{"compound": "iron vanadium selenide (Fe3VSe4)", "space_group": "#81", "method": "DFT (r2SCAN)", "formation energy [eV per atom]": -0.51}
{"compound": "Cd2P2O7", "space_group": "#2", "method": "r²SCAN shifted to the HSE06 gap", "refractive index at 589 nm (nearly perpendicular to the ab plane)": 1.72, "refractive index at 589 nm (at 10° from b)": 1.74, "refractive index at 589 nm (at 20° from a)": 1.74}
{"compound": "thallium iron molybdenum oxide (TlFeMo2O8)", "space_group": "#164", "method": "r²SCAN+U shifted to the HSE06 gap", "refractive index at long wavelengths": 2.02, "electronic permittivity": 4.08, "refractive index at 589 nm": 2.09, "birefringence at long wavelengths": 0.018, "birefringence at 589 nm": 0.014, "Abbe number": 18}
{"compound": "lanthanum molybdenum nitride (La3MoN5)", "space_group": "#140", "method": "DFT (r2SCAN)", "bulk over shear modulus": 1.93, "longitudinal sound speed [km/s]": 5.63, "transverse sound speed [km/s]": 3.11, "mean sound speed [km/s]": 3.47, "Debye temperature [K]": 413, "minimum lattice thermal conductivity [W/(m K)]": 1.1}
{"compound": "lanthanum indium germanide (La5In4Ge)", "space_group": "#123", "method": "DFT (r2SCAN)", "nearest neighbours (La–La) [Å]": 3.10, "nearest neighbours (La–Ge) [Å]": 3.21, "nearest neighbours (La–In) [Å]": 3.42}
{"compound": "barium plutonium oxide (BaPuO3)", "space_group": "#62", "method": "r²SCAN+U", "magnetic moment [μB per atom]": 0.80}
{"compound": "cesium barium tin oxide (Cs2BaSnO4)", "space_group": "#82", "method": "r²SCAN+rVV10", "formation energy [eV per atom]": -2.03}
{"compound": "C8H8Cl2CuN4O8", "space_group": "#15", "method": "r²SCAN+rVV10", "field gradient Vzz (Cu) [×10²¹ V/m²]": -11.1, "field gradient's asymmetry (Cu)": 0.06, "quadrupole coupling size (Cu) [MHz]": 59.3, "highest NQR line (Cu) [MHz]": 29.7, "field gradient Vzz (Cl) [×10²¹ V/m²]": 1.25, "field gradient's asymmetry (Cl)": 0.40}